Calculated properties

formula & case & theory & remark & smallest-magnitude principal value of the ¹³⁹La hyperfine tensor [MHz] & intermediate-magnitude principal value of the ¹³⁹La hyperfine tensor [MHz] & eigenvalue of the ¹³⁹La hyperfine interaction tensor with the largest absolute value [MHz] \\
\hline
A-La2O3 & Ni at the La position, charge -1, spin 1, about C3v symmetry, nucleus: La with 7 O at 2.37 to 2.86 Å, 3.94 Å from the atom with the most spin, mean of 6 alike & DFT-HSE06 & hardly checked against measurements for such a metal; the isotropic part lacks core polarization & 1.85 & 2.15 & 3.24 \\